First-principles data

Q: What does HSE06+D3(BJ)//r2SCAN+rVV10 give for Fe_4 cluster supported on a WS2 monolayer (most stable structure located, not reacted with the substrate) (remark: the same calculation in r2SCAN+rVV10 missed its lab check; rests on an intact structure that is metastable against reacting with the surface)?
A: The energy to split into adsorbed clusters of 2 and 2 atoms is 1.76 eV.